Calculated properties

Compound & Space group & Theory & Remark & Enthalpy of mixing ΔH_mix from the Pm-3m end members Ni3GaC and Ni3GaB [meV per atom] \\
\hline
Ni9Ga3B2C & P-3m1 & PBEsol & doubtful: the cell and its end members may not have kept one structure & -1.099 \\